Computed values

Q: What does rev-vdW-DF2 give for the band of the Mo-N stretch of NH2 bonded to Mo and N (mixed with the skeletal bend at NH bonded to two Mo and N; antisymmetric Mo-N stretch of NH bonded to two Mo and N; one mode per cell) at the reacting site after the step N2H4 → NHNH2* + H* (N2H4 dissociates at a bond to H) on Mo(110) with no preadsorbed species (A_cell = 1.1 nm²) (remark: the product may have lower forms)?
A: The mean bond distance of the stretching bonds is 2.276 angstrom.

Task: estimate the r²SCAN result for H_i defect in amorphous In-Ti oxide, cation ratio In:Ti = 5:1 (N = 155 atoms, sample 5, EF − E_CBM = 0, with respect to ½H2) (remark: a learned potential made the glass; the activation energy is too high, to judge by measurements on In-Ga-Zn oxides).
Answer: E_f + Em (lowest formation energy, long-range migration barrier), q = +1 0.17 eV

Task: estimate the rev-vdW-DF2 result for an ordered monolayer of the sulfonic acid C4H10O3S (R-SO3H → RSO3* + ½ H2, R = butyl) on bare Ir(111) (remark: this kind of calculation missed its lab check).
Answer: packing density with the lowest energy per molecule among 3.93, 4.49 and 5.24 3.93 molecules/nm²

Task: estimate the rev-vdW-DF2 on r2SCAN+rVV10 geometries result for the reaction Se-Se + HBr → Se-Br + H-Se of one molecule with one Se-Se bond in amorphous GeSe2 (at one 2.34 Å bond picked for a low transition state and for a low product, with the attacked Se bonded to 1 Se and 1 Ge, and the leaving Se to 1 Se and 1 Ge at an angle of 101° to the bond) (remark: the same calculation in r2SCAN+rVV10 missed its lab check on reaction energies; a learned potential made the glass; counted from a lower form of the glass).
Answer: E(product) − E(empty glass) − E(free molecule) -0.18 eV